Computed values

crystal & symmetry & functional & result \\
\hline
ScCu₂Ga₃ & Immm & r²SCAN & imaginary part of the interband dielectric function at 0.5 eV 64; imaginary part of the interband dielectric function at 0.75 eV 45; imaginary part of the interband dielectric function at 1 eV 38; imaginary part of the interband dielectric function at 1.25 eV 40; imaginary part of the interband dielectric function at 1.5 eV 39; imaginary part of the interband dielectric function at 2 eV 28 \\
HfTiRu & Imma & r²SCAN & imaginary part of the interband dielectric function at 3 eV 22; imaginary part of the interband dielectric function at 5 eV 11 \\
CuMn₂O₆ & P3̄1m & r2SCAN+U+rVV10 & imaginary part of the interband dielectric function at 0.5 eV 5.9; imaginary part of the interband dielectric function at 0.75 eV 12; imaginary part of the interband dielectric function at 1 eV 9.8; imaginary part of the interband dielectric function at 1.25 eV 8.4; imaginary part of the interband dielectric function at 1.5 eV 2.6; imaginary part of the interband dielectric function at 2 eV 5.0 \\
Sr3Pd2Bi4 & C2/m & r2SCAN+rVV10 & imaginary part of the interband dielectric function at 3 eV 11; imaginary part of the interband dielectric function at 5 eV 6.7 \\
Ba2SrPt4Sb3 & P-4m2 & r2SCAN+rVV10 & imaginary part of the interband dielectric function at 0.5 eV 31; imaginary part of the interband dielectric function at 0.75 eV 22; imaginary part of the interband dielectric function at 1 eV 20; imaginary part of the interband dielectric function at 1.25 eV 17; imaginary part of the interband dielectric function at 1.5 eV 14; imaginary part of the interband dielectric function at 2 eV 13 \\
CaCdGe & P-62m & r²SCAN & imaginary part of the interband dielectric function at 3 eV 17; imaginary part of the interband dielectric function at 5 eV 4.5 \\
Ca₂CuGa₃Ge₄ & P4̄m2 & r²SCAN & imaginary part of the interband dielectric function at 0.5 eV 41; imaginary part of the interband dielectric function at 0.75 eV 22; imaginary part of the interband dielectric function at 1 eV 22; imaginary part of the interband dielectric function at 1.25 eV 15; imaginary part of the interband dielectric function at 1.5 eV 12; imaginary part of the interband dielectric function at 2 eV 23 \\
Mg₄Rh₃ & I4/mmm & r²SCAN & imaginary part of the interband dielectric function at 0.5 eV 54; imaginary part of the interband dielectric function at 0.75 eV 23; imaginary part of the interband dielectric function at 1 eV 16; imaginary part of the interband dielectric function at 1.25 eV 14; imaginary part of the interband dielectric function at 1.5 eV 16; imaginary part of the interband dielectric function at 2 eV 12 \\